{"formula": "Cd6S5Te", "sg": "No. 146", "xc": "r2SCANh", "theoretical minimum direct band gap [eV]": 1.936}